Q: What does vdW-DF2 give for orthorhombic ordered Ta1.5Nb1.5S2 (space group Amm2)?
A: The mixing energy relative to Nb3S2 and Ta3S2 in the I4/mmm structure is 5.070 meV/atom.